[DFT (r2SCAN)] CaRh2IrGa4 in R-3m, no. 166: electric field gradient V_zz at Ca = 0.01 ×10²¹ V/m², electric field gradient V_zz at Rh = -1.14 ×10²¹ V/m², EFG asymmetry parameter η at the Rh site = 0.00
[r²SCAN+rVV10] Sr2InSbTe5 in Cmc21: abs(C_Q) for Sb = 102 MHz, highest zero-field quadrupole resonance frequency of the Sb nuclei = 30.6 MHz
[r²SCAN+rVV10] TlMgInBr6 in P312: basal-plane hole effective mass = 1.3 m_0, effective mass of holes in the c direction = 0.52 m_0
[DFT (r2SCAN)] Na3Li3CdCl8 in R-3m, no. 166: mean Na Bader volume = 9.0 Å³, mean Li Bader volume = 3.8 Å³, mean Cd Bader volume = 15.5 Å³, mean Cl Bader volume = 32.3 Å³
[r²SCAN+rVV10] C11H13NO3S in P-1, no. 2: enthalpy of formation = -0.24 eV atom⁻¹
[r²SCAN+rVV10] RbCuGa2Cl8 in P-3, no. 147: basal-plane hole effective mass = 37 m_0, effective mass of holes in the c direction = 27 m_0
[DFT (r2SCAN)] TiCuIn2 in P4/mmm, no. 123: mean Ti Bader volume = 12.2 Å³, mean Cu Bader volume = 16.5 Å³, mean In Bader volume = 21.2 Å³
[r²SCAN with spin–orbit coupling] C10H10Br8N2Sn in P-1, no. 2: spin splitting ΔE_VB = 0.00 meV, VB spin-splitting coefficient α = 0.00 eV Å, conduction-band spin splitting Δ_c = 0.00 meV, coefficient α of the linear-in-k spin splitting in the conduction band = 0.00 eV Å
[DFT (r2SCAN)] ScIrSn in P63/mmc, no. 194: lightness in the CIE L*a*b* color space = 75, CIE 1976 a* coordinate = -1, CIE b* = 0.00, chroma in the CIE L*a*b* colour space = 1
[DFT (r2SCAN)] BaMgAgGa2 in Imm2, no. 44: plasma energy ħω_p = 4.25 eV, square root of the mean-square Fermi velocity = 5.80 ×10⁵ m/s, electrical resistivity times electron MFP = 17.4 ×10⁻¹⁶ Ω m², smallest principal plasma frequency = 4.12 eV, maximum Drude plasma frequency = 4.37 eV, electrical resistivity times electron mean free path (ρ·λ) for transport along the best axis = 15.6 ×10⁻¹⁶ Ω m²
[DFT (r2SCAN)] SrPdCuAl in R3m, no. 160: elastic stiffness constant C11 = 128 GPa, elastic stiffness constant C12 = 57.8 GPa, elastic stiffness constant C13 = 26.9 GPa, elastic stiffness constant C33 = 89.5 GPa, elastic stiffness constant C44 = 15.5 GPa, elastic stiffness constant C14 = -0.7 GPa
[DFT (r2SCAN)] CaAgInF6 in P42nm, no. 102: number of electrons in occupied 4d states per Ag atom = 10, centroid of the occupied Ag 4d PDOS (E_VBM = 0) = -0.73 eV, number of electrons in occupied 5s states per In atom = 0.4, centroid of the occupied In 5s PDOS (E_VBM = 0) = -6.54 eV, number of electrons in occupied 5p states per In atom = 0.5, centroid of the occupied In 5p PDOS (E_VBM = 0) = -4.98 eV
[DFT (r2SCAN)] Ba3RhCu in P21/m: minimum rhodium–copper bond distance d_min = 2.51 Å, minimum barium–rhodium bond distance d_min = 3.02 Å, minimum barium–copper bond distance d_min = 3.21 Å
[DFT (r2SCAN)] ErCuSb2 in P4/nmm, no. 129: enthalpy of formation = -0.66 eV atom⁻¹
[r²SCAN+rVV10] Y4Sb3Se in Cmmm, no. 65: number of electrons in occupied 4d states per Y atom = 2.0, band center ε_4d − E_F of occupied Y states = -3.27 eV, number of electrons in occupied 5s states per Sb atom = 1.5, band center ε_5s − E_F of occupied Sb states = -9.76 eV, number of electrons in occupied 5p states per Sb atom = 3.9, band center ε_5p − E_F of occupied Sb states = -2.87 eV
[DFT (r2SCAN)] NdRuAsO in P4/nmm, no. 129: compression modulus = 109 GPa
[DFT (r2SCAN)] La11Fe4Ge6 in C2/m: number of electrons in occupied 4s states per Ge atom = 1.4, band center ε_4s − E_F of occupied Ge states = -7.90 eV, number of electrons in occupied 4p states per Ge atom = 3.1, band center ε_4p − E_F of occupied Ge states = -1.65 eV
[DFT (r2SCAN)] La4Zn in I4/mmm, no. 139: interband part of Im ε(ω) at a photon energy of 3 eV = 8.9, interband part of Im ε(ω) at a photon energy of 5 eV = 3.6
[DFT (r2SCAN)] Cu2InBSe4 in I-4, no. 82: electron DOS effective mass = 0.12 m_0, effective density of states for electrons at room temperature = 1.1e+18 cm^-3, energy separation to the next conduction band = 1.14 eV, m_h* = 1.0 m_0, DOS effective mass m*_DOS (holes) = 3.9 m_0, VB effective density of states at room temperature = 1.9e+20 cm^-3
[r²SCAN+U] FeV2O6 in C2/c: effective mass of holes in the c direction = 9.4 m_0
[DFT (r2SCAN)] LaRuGeN in P4/nmm, no. 129: lightness in the CIE L*a*b* color space = 67, CIE 1976 a* coordinate = -2, CIE b* = 2, chroma in the CIE L*a*b* colour space = 3
[r²SCAN+rVV10] GdTeI in Pmmn, no. 59: effective mass of electrons in the layer plane = 1.5 m_0, electron DOS effective mass = 2.7 m_0, effective density of states for electrons at room temperature = 1.1e+20 cm^-3, energy separation to the next conduction band of the same spin = 0.00 eV, m_h* = 0.66 m_0, in-plane effective mass of holes = 0.44 m_0
[DFT (r2SCAN)] Bi2Cu2O2SeS in P4mm, no. 99: shear modulus G = 35.3 GPa, Young's modulus = 93.5 GPa, Poisson's ratio = 0.32, density = 8.54 g/cm^3, bulk modulus B = 86.5 GPa, A_U = 0.35
[r²SCAN+rVV10] Hg3ZnSe4 in I-42m, no. 121: enthalpy of formation = -0.37 eV atom⁻¹